Q: What does r2SCAN meta-GGA give for ordered ZnSnS1.5Se0.5 in Cm (remark: doubtful: it relaxed to a cell whose proportions differ from the given one's by over 8%)?
A: The static relative permittivity is 10.5.

Q: What does GGA-PBEsol give for ZnSrO2 in R-3m (-2% equibiaxial strain in (10-10))?
A: The static relative permittivity is 6.8.

Q: What does r²SCAN+D4 give for Ca2SF2 in P-3m1?
A: The static relative permittivity is 8.6.

Task: estimate the r2SCAN meta-GGA result for ordered MgSn0.5Ge0.5P2 in I-4.
Answer: static relative permittivity 10.7

Task: estimate the r2SCAN meta-GGA result for VInO4-V (+3% equibiaxial strain in (001)).
Answer: static relative permittivity 31.0

Task: estimate the r²SCAN+D3(BJ) result for Rb2BiSbO4 in C2.
Answer: static relative permittivity 10.4

Task: estimate the GGA-PBEsol result for GaB4As3PSb in P1 (-2.4% uniaxial strain parallel to [100]).
Answer: static relative permittivity 11.9

Task: estimate the r²SCAN+D3(BJ)-ATM result for ZnLa2SrO5 in I4/mcm.
Answer: static relative permittivity 50.0

Q: What does r²SCAN+D4 give for CaCsP in P4/nmm (+0.5% equibiaxial strain in (001))?
A: The static relative permittivity is 11.5.

Q: What does GGA-PBEsol give for AlGaZnSe3Te in P1?
A: The static relative permittivity is 10.7.

Q: What does r2SCAN meta-GGA give for orthorhombic V2O5 in Pmmn (-1.5% equibiaxial strain in (100))?
A: The static relative permittivity is 17.6.
In the lab, unstrained V2O5 (Pmmn) shows a static permittivity of 14.

Task: estimate the GGA-PBEsol result for Y2CN2O2 in P63/mmc (+2.25% uniaxial strain along [0001], other dimensions held).
Answer: static relative permittivity 12.5